First-principles data

When the etch step (*Ge)2GeCl2 + HCl(g) → (*Ge)GeCl3 + *GeH (HCl breaking the Ge-Ge back bond; once the site has reacted with 1 HCl) on (111) surface of germanium with one Cl atop every top-layer Ge atom (1.25 nm² cell) is calculated with r2SCAN+rVV10 (remark: this method missed its lab check on barriers; a barrierless path may exist; a higher saddle may lie on the way; includes the strain of a crowded layer; other bonds change too; the product isn't quite the equation's; the saddle covers only a later part of the step; the saddle covers only part of the step), the reverse activation energy is 1.17 eV.

When the etch step (*NH)3SiF + HCl(g) → (*NH)2SiClF + *NH2 (HCl breaking the Si-N back bond; NH in place of three of the site's O neighbours) on α-cristobalite SiO2(101) with 4.9 ≡Si-OH per nm² (one OH per surface Si bearing it) (1.63 nm² cell) is calculated with HSE06-D3(BJ)//r2SCAN+rVV10 (remark: r2SCAN+rVV10 missed its lab check on barriers; a higher saddle may lie on the way; the saddle covers only a later part of the step; the saddle covers only part of the step), the ETS − E_intermediate for the reverse step is 0.26 eV.

We ran r2SCAN on near-interfacial V_O in an amorphous Al2O3/InGaZnO4 bilayer, both layers amorphous (1.5 Å into the amorphous InGaZnO4 from interface 1, total charge +2, reaction: H in the O vacancy + H on a nearby anion → the vacancy + H2) (remark: one path at one site in one model; the products have a lower arrangement; not checked against measurements) and found that its reverse activation energy is 0.14 eV and its energy of reaction (final minus initial state) is 1.19 eV.

We ran r2SCAN on a Si dangling bond (backed by two C and one N) near the interface of nitrided SiO2 on 4H-SiC(11-20) (0.6 Å into the 4H-SiC from interface 1, total charge 0, reaction: Si• + H2O → Si-OH + H) (remark: one path at one site in one model; an end point may not be fully relaxed; more than one step, with one saddle converged; the path dips below its end; not checked against measurements) and found that its reverse activation energy is 0.87 eV.

When near-interfacial V_O in an amorphous HfO2/In2O3 bilayer, both layers amorphous (0.6 Å into the amorphous In2O3 from interface 1, total charge +1, reaction: H in the O vacancy → the vacancy + H on a nearby anion) is calculated with HISS (remark: one path at one site in one model; an end point may not be fully relaxed; the products have a lower arrangement; not checked against measurements), the reverse activation energy is 1.40 eV and the energy of reaction (final minus initial state) is 0.00 eV.

When silicon dangling bond backed by one germanium, one oxygen and one silicon atom near the interface of HfO2/SiO2 on Si0.75Ge0.25(001) strained to the silicon lattice (0.6 Å into the Si0.75Ge0.25 from interface 1, the upper (001) face of Si0.75Ge0.25 against SiO2, total charge 0, reaction: Si-H → bare Si + H on a nearby anion) is calculated with RPBE (remark: one path at one site in one model; the products have a lower arrangement; the same calculation in HSE06 missed its lab check), the reverse activation energy is 0.22 eV and the energy of reaction (final minus initial state) is 2.86 eV.

We ran r2SCAN on an O vacancy near the interface of amorphous Al2O3 on amorphous InGaZn4O7 (2.1 Å into the amorphous Al2O3 from interface 2, total charge +1, reaction: H in the O vacancy → the vacancy + H on a nearby anion) (remark: one path at one site in one model; not checked against measurements) and found that its reverse activation energy is 1.06 eV.

When a Si dangling bond (backed by two Si and one Ge, a centre of the Pb family) near the interface of SiO2 on Si0.75Ge0.25(001) coherently strained to Si (0.9 Å into the Si0.75Ge0.25 from interface 1, total charge 0, reaction: Si-H → bare Si + H in a nearby bond) is calculated with RPBE (remark: one path at one site in one model; more than one step, with one saddle converged; the products have a lower arrangement; the same calculation in HSE06 missed its lab check), the reverse activation energy is 0.48 eV.

We ran r2SCAN on near-interfacial V_O in an amorphous SiO2/InGaZnO4 bilayer, both layers amorphous (1.3 Å into the amorphous SiO2 from interface 2, total charge +1, reaction: among the atoms of Si-H-Si, a step that breaks In-O, Zn-O, Zn-O, O-Si and Si-H and forms In-O, Zn-O, Si-Si and O-H) (remark: one path at one site in one model; a more direct path may be much lower; the products have a lower arrangement; not checked against measurements) and found that its reverse activation energy is 1.64 eV.

We ran RPBE//r2SCAN+rVV10 on the reaction Ge2H6(g) → GeH3* + GeH3* (dissociative adsorption) at the two atoms of one dimer (bare Si and bare Si) on otherwise H-covered Si(001)-2×1, with one Ga atom just under the site (2.36 nm² cell) (remark: r2SCAN+rVV10 missed its lab check on barriers; other bonds change too; the product isn't quite the equation's) and found that its reverse activation energy is 0.85 eV.

We ran RPBE on near-interfacial V_O in an amorphous HfO2/InGaZnO4 bilayer, both layers amorphous (0.7 Å into the amorphous HfO2 from interface 2, total charge 0, reaction: the O vacancy + H2 → 2 H on its cations) (remark: one path at one site in one model; a lower spin state wasn't relaxed; not checked against measurements) and found that its reverse activation energy is 0.72 eV.

We ran HISS on an As dangling bond (backed by one Al, one Ga and one In) near the interface of Al2O3 on As-terminated In0.5Ga0.5As(001) (1.0 Å into the In0.5Ga0.5As from interface 2, the lower As-terminated (001) face of In0.5Ga0.5As against Al2O3, total charge 0, reaction: As-H → bare As + H in a nearby bond) (remark: one path at one site in one model; the bonds that change differ from those named; an end point may not be fully relaxed; more than one step, with one saddle converged; the path dips below its end; the products have a lower arrangement; not checked against measurements) and found that its reverse activation energy is 0.79 eV.

We ran RPBE on near-interfacial V_O in an amorphous Al2O3/In3GaZn2O8 bilayer, both layers amorphous (2.2 Å into the amorphous Al2O3 from interface 1, total charge 0, reaction: the O vacancy + H2 → 2 H on its cations) (remark: one path at one site in one model; may include a change elsewhere in the stack; not checked against measurements) and found that its reverse activation energy is 0.29 eV.

When the etch step Cl(g) → Cl (on the site's own Si), with the surface's Si-Si (the named bond) parted (the first reaction of Cl• near the Si-Si back bond of (*Si)2SiCl2; once the site has reacted with 1 HCl) on (111) surface of silicon with one H atop every top-layer Si atom (1.15 nm² cell) is calculated with r2SCAN+rVV10 (remark: this method missed its lab check on barriers; a barrierless path may exist; another bond may react more easily; its electronic state is in doubt; semilocal DFT tends to lower or remove radicals' barriers; the etchant has already bound at the start; the path was followed in a higher electronic state; the saddle covers only part of the step; the saddle may be that of another motion), the reverse activation energy is 0.65 eV.

When the etch step *TiCl2 + HCl(g) → *TiCl2-Cl + H (on 1 O) (HCl splitting its H-Cl bond) on chlorinated rutile TiO2(110), with 2.6 terminal Cl and 2.6 bridging Cl per nm² (at a site where one Ti atom starts bonded to O at 1.83, O at 1.84, O at 1.96, O at 2.01, Cl at 2.47, Cl at 2.50 Å, 1.15 nm² cell) is calculated with HSE06-D3(BJ)//r2SCAN+rVV10 (remark: not checked against measurements; a higher saddle may lie on the way; includes the strain of a crowded layer; other bonds change too; sensitive to the slab's thickness; the product isn't quite the equation's; the saddle covers only a later part of the step; the saddle covers only part of the step), the reverse activation energy is 1.01 eV.

We ran r2SCAN+rVV10 on the reaction MoF6 → MoF5* + F* (dissociative adsorption) on bare α-Al2O3(0001) (1.37 nm² cell) (remark: this method missed its lab check on barriers; a barrierless path may exist; a lower path may exist; other bonds change too; the path was followed in a higher electronic state; the saddle covers only part of the step; the saddle may be that of another motion) and found that its reverse activation energy is 3.70 eV.

We ran HSE06-D3(BJ)//r2SCAN+rVV10 on the etch step *MgBr + HBr(g) → *MgBr-Br + H (on 1 O) (HBr splitting its H-Br bond; once the site has reacted with 1 HBr) on pristine MgO(100) (1.41 nm² cell) (remark: not checked against measurements; a barrierless path may exist; a lower path may exist; the product isn't quite the equation's) and found that its back-reaction barrier from an intermediate is 0.99 eV.

We ran HSE06-D3(BJ)//r2SCAN+rVV10 on the reaction O-H* + Hf(NMe2)4 → O-Hf(NMe2)3* + HNMe2 (first ligand exchange) on GaN(0001), with OH on three in four of the top Ga atoms and H2O on the rest (1.05 nm² cell) (remark: r2SCAN+rVV10 missed its lab check on barriers; a barrierless path may exist; a lower path may exist; other bonds change too; the polar slab has an unscreened field) and found that its reverse activation energy from the adsorbed products is 1.58 eV.

When three-coordinated Si defect (2 × Si, 1 × O neighbors) near the interface of Si(001) with HfO2 (0.4 Å into the Si from interface 1, the upper (001) face of Si against HfO2, total charge 0, reaction: Si-H → bare Si + H on a nearby anion) is calculated with HISS (remark: one path at one site in one model; the products have a lower arrangement; the same calculation in HSE06 missed its lab check), the reverse activation energy is 0.24 eV and the energy of reaction (final minus initial state) is 1.73 eV.

When the reaction N-H* + Si(nPr)Cl3 → N-Si(nPr)Cl2* + HCl (first ligand exchange) on NH2/NH-terminated β-Si3N4(0001) (6.0 NH2 nm⁻², 6.0 NH nm⁻²) (1.50 nm² cell) is calculated with HSE06-D3(BJ)//r2SCAN+rVV10 (remark: r2SCAN+rVV10 missed its lab check on barriers; other bonds change too), the reverse activation energy from the adsorbed products is 1.33 eV and the ΔE‡_overall, largest rise from any state to a subsequent one, desorption step included is 1.10 eV.

When the etch step CH3F(g) → CH3 (on 1 Si) + F (on 1 Si) (CH3F breaking its C-F bond) on bare 4H-SiC(11-20) (1.07 nm² cell) is calculated with HSE06-D3(BJ)//r2SCAN+rVV10 (remark: not checked against measurements; a lower path may exist; a spin crossing wasn't calculated; its electronic state is in doubt), the reverse activation energy is 3.25 eV.

We ran RPBE on an O vacancy near the interface of GeO2 on Ge(001) (0.6 Å into the amorphous GeO2 from interface 1, total charge 0, reaction: Ge-Ge + H2O → Ge-OH + H-Ge) (remark: one path at one site in one model; an end point may not be fully relaxed; may include a change elsewhere in the stack; not checked against measurements) and found that its reverse activation energy is 0.85 eV.

We ran HISS on a Ga dangling bond (backed by three N) near the interface of SiO2 on the polar faces of Al0.25Ga0.75N (0.6 Å into the Al0.25Ga0.75N from interface 1, the metal face, (0001), of Al0.25Ga0.75N against SiO2, total charge 0, reaction: Ga• + HCl → Ga-Cl + H) (remark: one path at one site in one model; the released atom ends up bonded, not free; an end point may not be fully relaxed; may include a change elsewhere in the stack; more than one step, with one saddle converged; not checked against measurements) and found that its reverse activation energy is 1.06 eV.

When a Si dangling bond (backed by two Si and one O) near the interface of HfO2/SiO2 on Si(001) (0.5 Å into the Si from interface 4, the lower (001) face of Si against SiO2, total charge 0, reaction: Si-H + H2O → Si-OH + H2) is calculated with r2SCAN (remark: one path at one site in one model; more than one step, with one saddle converged; the products have a lower arrangement; not checked against measurements), the reverse activation energy is 1.41 eV.

When the reaction SnH3* + H* → SnH2* + H2(g) (elimination from an adsorbed fragment; the group's H leaves with the other site's H) at the two atoms of one dimer (Ge-SnH3 and Ge-H) on otherwise saturated H/Si(001)-(2×1) surface (2.36 nm² cell) is calculated with HSE06-D3(BJ)//r2SCAN+rVV10 (remark: not checked against measurements; the path's product lies well above the lowest), the reverse activation energy relative to the adsorbed products is 0.05 eV and the effective activation barrier E_eff (maximum height of any state above any preceding state, desorption included) is 1.78 eV.

When the ligand transfer F* + BCl3 → Cl* + BFCl2, which hands Cl to a top Sc atom (originally bonded to 5 F) on ScF3(100) (5-fold-coordinated site) (1.62 nm² cell) is calculated with rev-vdW-DF2//r2SCAN+rVV10 (remark: r2SCAN+rVV10 missed its lab check on barriers; a higher saddle may lie on the way; a lower path may exist; the saddle covers only part of the step), the reverse activation energy from the adsorbed products is 0.71 eV.

We ran HSE06 on a dangling bond on a Ga atom back-bonded to two As and one O, near the interface between Al2O3 and GaAs(001) terminated by Ga (0.8 Å into the GaAs from interface 1, the upper cation-terminated (001) face of GaAs against Al2O3, total charge 0, reaction: Ga-H + HF → Ga-F + H2) (remark: one path at one site in one model; a doubtful saddle; no saddle lies above both ends; the products have a lower arrangement; not checked against measurements) and found that its reverse activation energy is 1.22 eV.

When the etch step *Ga + *OH + HBr(g) → *Ga-Br + H2O(g) (HBr turning OH into H2O) on GaAs(110), with one OH on each top Ga and one H on each top As (1.35 nm² cell) is calculated with RPBE//r2SCAN+rVV10 (remark: not checked against measurements; a higher saddle may lie on the way; the saddle covers only a later part of the step; the saddle covers only part of the step; the surface is metastable, as it has a lower form), the reverse activation energy from the adsorbed products is 0.73 eV.

When the etch step *Hf + *OH + HF(g) + HF(g) → *Hf-F + HF(g) + H2O(g) (HF turning OH into H2O, with a second HF as the proton's relay) on hydroxylated monoclinic HfO2(-111) with terminal OH, bridging OH and H2O densities of 2.3, 2.3 and 2.3 nm⁻², respectively (1.31 nm² cell) is calculated with rev-vdW-DF2//r2SCAN+rVV10 (remark: not checked against measurements; a barrierless path may exist; a higher saddle may lie on the way; a lower path may exist; the product is barely a minimum; the saddle covers only a later part of the step; the saddle covers only part of the step), the reverse activation energy from the adsorbed products is 0.06 eV.

When the reaction O-H* + InMe2(dmp) → O-InMe(dmp)* + CH4 (first ligand exchange; dmp = 3-dimethylaminopropyl) on hydroxylated β-Ga2O3(010), with 5.8 terminal OH and 5.8 bridging OH per nm² (1.37 nm² cell) is calculated with RPBE//r2SCAN+rVV10 (remark: r2SCAN+rVV10 missed its lab check on barriers; a higher saddle may lie on the way; a lower path may exist; other bonds change too), the reverse activation energy from the adsorbed products is 1.70 eV.

We ran RPBE on an N dangling bond (backed by two Si) near the interface of Si3N4 on the polar faces of Al0.25Ga0.75N (5.5 Å into the amorphous Si3N4 from interface 1, the metal face, (0001), of Al0.25Ga0.75N against Si3N4, total charge 0, reaction: N• + H2 → N-H + H) (remark: one path at one site in one model; the released atom ends up bonded, not free; not checked against measurements) and found that its reverse activation energy is 1.03 eV.

When an N dangling bond (backed by two Si) near the interface of Si3N4 on Si(001) (0.1 Å into the Si from interface 2, total charge +1, reaction: N-H → bare N + H in a nearby bond) is calculated with HISS (remark: one path at one site in one model; the products have a lower arrangement; not checked against measurements), the reverse activation energy is 0.43 eV.